HSE06-D3(BJ)//r2SCAN+rVV10 gives tetrakis(ethylmethylamido)hafnium adsorbed on amorphous Si3N4 with 4.3 NH2 and 4.3 NH per nm² (2.33 nm² cell) (remark: not checked against measurements; one patch of a glass that a learned potential made; the slab has a lower form) an adsorption energy for molecular (undissociated) adsorption, negative if favorable of -1.36 eV.
rev-vdW-DF2//r2SCAN+rVV10 predicts that 3-hexyne adsorbed on O-covered TiN(111) (1 ML O in the sites the next N layer would occupy), 1/3 of the O carrying H (cell footprint 0.93 nm²) (remark: not checked against measurements) has an adsorption energy for molecular (undissociated) adsorption, negative if favorable of -0.79 eV.
optB88-vdW//r2SCAN+rVV10 gives isopropoxodimethylaluminium adsorbed on a full inhibitor layer of butanethiol (bound by BuSH → C4H9* + S* + ½ H2; 2.7 per nm²) on bare W(110) slab (cell footprint 1.48 nm²) (remark: not checked against measurements) an adsorption energy for molecular (undissociated) adsorption, negative if favorable of -0.80 eV.
r2SCAN+rVV10 predicts that MoOF4 adsorbed on bare Cu(111) slab (cell footprint 0.88 nm²) has an adsorption energy for molecular (undissociated) adsorption, negative if favorable of -1.29 eV.
rev-vdW-DF2//r2SCAN+rVV10 predicts that MoCl5 adsorbed on a full inhibitor layer of CF3COOH (bound by CF3COOH → C2OF3* + O* + ½ H2; 3.9 per nm²), less one molecule per cell, on bare Mo(110) slab (cell footprint 1.54 nm²) (remark: not checked against measurements; the inhibitors move aside, over an unknown barrier) has an adsorption energy for molecular (undissociated) adsorption, negative if favorable of -1.78 eV.
rev-vdW-DF2//r2SCAN+rVV10 predicts that tetrakis(dimethylamido)hafnium adsorbed on a full inhibitor layer of acetic acid (bound by AcOH → C2H3O2* + ½ H2; 6.8 per nm²), less one molecule per cell, on bare Co(0001) slab (cell footprint 1.47 nm²) (remark: not checked against measurements; the inhibitors move aside, over an unknown barrier) has an adsorption energy for molecular (undissociated) adsorption, negative if favorable of -0.73 eV.
optB88-vdW//r2SCAN+rVV10 gives 1-octanethiol adsorbed on amorphous Al2O3 with 7.2 OH/nm² (cell footprint 2.22 nm²) (remark: not checked against measurements; one patch of a glass that a learned potential made; the slab has a lower form) an adsorption energy for molecular (undissociated) adsorption, negative if favorable of -1.50 eV.
optB88-vdW//r2SCAN+rVV10 predicts that tetrakis(dimethylamido)hafnium adsorbed on a full inhibitor layer of methanesulfonic acid (bound by MeSO3H → CH3SO3* + ½ H2; 5.7 per nm²), less one molecule per cell, on bare Ru(0001) (1.57 nm² cell) (remark: not checked against measurements; the inhibitors move aside, over an unknown barrier) has an adsorption energy for molecular (undissociated) adsorption, negative if favorable of -1.56 eV.
ωB97M-V//r2SCAN+rVV10 gives 1,2,4-triazole adsorbed on amorphous HfO2 with 6.7 OH/nm² (cell footprint 1.19 nm²) (remark: not checked against measurements; one patch of a glass that a learned potential made) an adsorption energy for molecular (undissociated) adsorption, negative if favorable of -1.59 eV.
r2SCAN+rVV10 gives SnCl4 adsorbed on Si(100)-p(2×2) (bare surface, buckled dimers) (cell footprint 1.18 nm²) (remark: a lower, reacted state exists) an adsorption energy for molecular (undissociated) adsorption, negative if favorable of -0.48 eV.
HSE06-D3(BJ)//r2SCAN+rVV10 predicts that MoCl5 adsorbed on a full inhibitor layer of butanethiol (bound by BuSH + OH* → C4H9S* + H2O; 4.1 per nm²), less one molecule per cell, on a-MoO3 surface (4.1 OH nm⁻²) representing the native oxide of molybdenum (cell footprint 1.46 nm²) (remark: not checked against measurements; one patch of a glass that a learned potential made) has an adsorption energy for molecular (undissociated) adsorption, negative if favorable of -1.12 eV.
optB88-vdW//r2SCAN+rVV10 gives H2 adsorbed on a full inhibitor layer of butylphosphonic acid (bound by BuPO3H2 + OH* → PC4H10O3* + H2O; 3.4 per nm²) on amorphous SiO2 with 4.1 OH/nm² (cell footprint 1.45 nm²) (remark: r2SCAN+rVV10 missed its lab check on layers' densities and losses; one patch of a glass that a learned potential made; the slab has a lower form) an adsorption energy for molecular (undissociated) adsorption, negative if favorable of -0.18 eV.
HSE06-D3(BJ)//r2SCAN+rVV10 predicts that H2 adsorbed on hydroxylated monoclinic ZrO2(-111), with 4.5 bridging OH per nm², carrying the product of O-H* + MoO2Cl2 → O-MoO2Cl* + HCl (1.33 nm² cell) (remark: not checked against measurements; the precursor's own reaction is doubtful) has an adsorption energy for molecular (undissociated) adsorption, negative if favorable of -0.20 eV.
optB88-vdW//r2SCAN+rVV10 gives tricarbonyl(trimethylenemethane)ruthenium adsorbed on a full inhibitor layer of (dimethylamino)trimethylsilane (bound by SiMe3(NMe2) + H* → SiC3H9* + C2H7N; 2.5 per nm²) on disordered RuO2 layer on Ru(0001), with 3.8 OH per nm² (a model of ruthenium's native oxide) (1.57 nm² cell) (remark: not checked against measurements; its electronic state is in doubt; one patch of a glass that a learned potential made) an adsorption energy for molecular (undissociated) adsorption, negative if favorable of -0.67 eV.
HSE06-D3(BJ)//r2SCAN+rVV10 gives pyridine adsorbed on AlN(0001) with 3/4 ML NH2 and 1/4 ML NH3 on the top-layer Al atoms (cell footprint 1.00 nm²) (remark: not checked against measurements; the polar slab has an unscreened field) an adsorption energy for molecular (undissociated) adsorption, negative if favorable of -0.52 eV.
HSE06-D3(BJ)//r2SCAN+rVV10 predicts that tetrakis(dimethylamido)hafnium adsorbed on a full inhibitor layer of (dimethylamino)trimethylsilane (bound by SiMe3(NMe2) + H* → SiC3H9* + C2H7N; 2.7 per nm²), less one molecule per cell, on amorphous WO3 surface bearing 4.1 OH groups per square nanometer, a model of the native oxide on W metal (cell footprint 1.46 nm²) (remark: not checked against measurements; one patch of a glass that a learned potential made) has an adsorption energy for molecular (undissociated) adsorption, negative if favorable of -0.88 eV.
rev-vdW-DF2//r2SCAN+rVV10 gives H2 adsorbed on a full inhibitor layer of ethanol (bound by EtOH + OH* → C2H5O* + H2O; 5.6 per nm²) on Cu2O(100) surface bearing 5.6 bridging OH groups per nm², representing the native oxide of copper (cell footprint 1.43 nm²) (remark: r2SCAN+rVV10 missed its lab check on layers' densities and losses) an adsorption energy for molecular (undissociated) adsorption, negative if favorable of -0.04 eV.